DFT results

compound & system & theory & remark & result \\
\hline
4H-carborundum & C–F defect pair (C(i)–F(i)), 4H polytype, charge -2, spin 1/2, about Cs symmetry, nucleus: C with 4 Si at 1.86 to 1.95 Å, 2.74 Å from the atom with the most spin, mean of 2 alike & r²SCAN on HSE06 geometries & in a test radical the isotropic part was over 25% off the all-electron value & isotropic ¹³C hyperfine coupling constant 12.3 MHz; dipolar part of the ¹³C hyperfine interaction, (A∥ − A_iso)/2 1.54 MHz \\
cubic diamond (carbon) & divacancy (V2) (VC–VC), charge 0, spin 1, about C2 symmetry, nucleus: C with 4 C at 1.54 to 1.55 Å, 2.43 Å from the atom with the most spin, mean of 2 alike & hybrid DFT (HSE06) & the ground state is unsure; may be spin-contaminated & isotropic ¹³C hyperfine coupling constant 14.8 MHz; dipolar part of the ¹³C hyperfine interaction, (A∥ − A_iso)/2 2.16 MHz; atomic spin population (Voronoi partitioning) 0.033 electrons; s-orbital spin population in the atom's PAW sphere 0.005 electrons; atomic p spin population ρ_p (PAW sphere) 0.021 electrons \\